With r2SCAN, we obtain for a (010) slab of triclinic Rb2MgZn2Si2H10 (No. 2) an E_surf of 0.14 J/m^2. Calculations on tetragonal lead dioxide (PbO2) (No. 87) with HSE06 yield a net spin moment of 0.00 μB/atom. Calculations on a (010) slab of orthorhombic Sr2PtO3 (No. 40) with r2SCAN+rVV10 yield an IP of 2.30 eV. With HSE06, we obtain for Ra2MgH2S2 (P-4m2) a volume of 24.0 Å^3/atom. Calculations on triclinic CoGa3(BO3)4 (No. 2) with r2SCAN yield a shear modulus of elasticity of 126 GPa and a Young's modulus (Y) of 318 GPa. Calculations on monoclinic Tm2GeO5 (No. 14) with HSE06 yield a volume of 12.9 Å^3/atom. With r2SCAN, from the Fermi surface, we obtain for orthorhombic ScTaW2C4 (No. 62) a mean intraband plasma frequency of 1.53 eV. With r2SCAN, we obtain for a (11-1) slab of monoclinic Os4ZnAl6Ge (No. 3) (remark: may be polar) an E_surf of 2.19 J/m^2.